First-principles data

rSCAN predicts that YScGa₆Al₄N₁₂ (space group C2) (remark: doubtful: it includes the strain energy of another functional's geometry) has a mixing enthalpy with respect to C222 YGa₃Al₂N₆ and C222 ScGa₃Al₂N₆ of 2.409 meV atom⁻¹.